Calculated properties

| compound | symmetry | system | theory | remark | result |
|---|---|---|---|---|---|
| cubic ordered Nb₀.₅Ta₀.₅Mo | Fm3̄m, no. 225 | - | optB86b-vdW | - | N(E) within ~0.2 eV of EF 0.583 states/eV per atom |
| orthorhombic NbZr₃N₄ | Cmmm, no. 65 | +1.12% shear deformation between [001] and [010] | PBE | - | N(E) within ~0.2 eV of EF 0.377 states/eV per atom |
| VYS₆ | - | ultrathin sheet, biaxially strained in plane by +2.4% | PBEsol | doubtful: the average over energy may be far from the value at the Fermi level itself, and can even change the other way | N(E) within ~0.2 eV of EF 0.328 states/eV per atom |
| cubic antiperovskite PdCu₃N | - | +3% (110) biaxial strain | PBE | - | N(E) within ~0.2 eV of EF 0.118 states/eV per atom; strain energy 14.43 meV atom⁻¹; avg. in-plane stress (+ = tension) 6.512 GPa |
| RhCd2 | P4/mmm | -0.8% biaxial strain in the (001) plane | r²SCAN | - | N(E) within ~0.2 eV of EF 0.312 states/eV per atom; Fermi velocity averaged over the Fermi surface 8.270 10⁵ m/s |
| Nb3V2N5 | R-3m | at 2 GPa | PBEsol | - | N(E) within ~0.2 eV of EF 0.597 states/eV per atom |
| monoclinic AlCuIr | C2/m, no. 12 | at 2 GPa | PBE | - | N(E) within ~0.2 eV of EF 0.526 states/eV per atom |
| NbTaV2Si4 | Pmmm | at 8 GPa | PBE | - | N(E) within ~0.2 eV of EF 0.574 states/eV per atom |
| tetragonal NbTiC₂ | P4/mmm, no. 123 | at 3 GPa | LDA | - | N(E) within ~0.2 eV of EF 0.323 states/eV per atom; Fermi velocity averaged over the Fermi surface 6.206 10⁵ m/s |
| HfZrSiGe | Pm | +1% biaxial strain in the (001) plane | LDA | - | N(E) within ~0.2 eV of EF 0.309 states/eV per atom |
| tetragonal PbGe₃ | P4̄m2, no. 115 | keeping the SnGe₃ lattice | WC | doubtful | N(E) within ~0.2 eV of EF 0.089 states/eV per atom |
| GeGa2S4 | R-3m | at 8 GPa | LDA | - | N(E) within ~0.2 eV of EF 0.172 states/eV per atom |